[DFT-HSE06] La₂Sn₂Te (space group #166): theoretical energy band gap = 0.00 eV
[DFT-PBEsol] CrSn₄ (space group #229): bulk modulus B = 60 GPa